First-principles data

[PBE0-D3(BJ)//ωB97X-D3(BJ)] non-resonant production of the Os⁺/Cl⁻ ion pair by electron impact on gaseous OsCl (remark: not checked against measurements; includes a large, rough spin-orbit shift): thermodynamic threshold energy at 0 K = 8.39 eV
[ωB97M-V//ωB97X-D3(BJ)] dissociative electron attachment to gas-phase OCH3 yielding H⁻ and HCHO, parent molecule: methoxy radical (remark: not checked against measurements): thermodynamic threshold energy at 0 K = 0.18 eV
[ωB97M-V//ωB97X-D3(BJ)] gas-phase dissociative ionization e⁻ + SiMe2(OMe)2 → SiMe(OMe)2⁺ + CH3 + 2 e⁻ (remark: not checked against measurements): thermodynamic threshold energy at 0 K = 9.96 eV
[r2SCAN-D4//ωB97X-D3(BJ)] gas-phase dissociative ionization e⁻ + Zr(NEtMe)3 → Zr(NEtMe)2 + NEtMe⁺ (rearranged) + 2 e⁻ (remark: not checked against measurements; a ground state's spin is unsure): thermodynamic threshold energy at 0 K = 9.01 eV
[B2GP-PLYP-D3(BJ)//ωB97X-D3(BJ)] gas-phase dissociative ionization e⁻ + GaCl3(NHMe2) → GaCl2(NHMe2)⁺ + Cl + 2 e⁻ (remark: not checked against measurements): thermodynamic threshold energy at 0 K = 10.88 eV
[ωB97M-V//ωB97X-D3(BJ)] the gas-phase dissociative electron attachment e⁻ + TiCp(NH2)2 → Ti(NH2)2 + Cp⁻ (remark: not checked against measurements): thermodynamic threshold energy at 0 K = 2.43 eV
[r2SCAN-D4//ωB97X-D3(BJ)] the gas-phase dissociative electron attachment e⁻ + MoF3Cl → MoF3⁻ + Cl (remark: not checked against measurements; a ground state's spin is unsure): thermodynamic threshold energy at 0 K = 2.35 eV
[ωB97M-V//ωB97X-D3(BJ)] gas-phase dissociative electron attachment e⁻ + ZnMe(hmds) → ZnMe⁻ + hmds, hmds: bis(trimethylsilyl)amido (remark: not checked against measurements): thermodynamic threshold energy at 0 K = 3.26 eV